TiTc₂O₆ (Pbcn), spin-paired calculation by r2SCAN+U → volume per atom 10 Å³/atom
SrGa2GeN4 (Cc) by r2SCAN meta-GGA → volume per atom 13 Å³/atom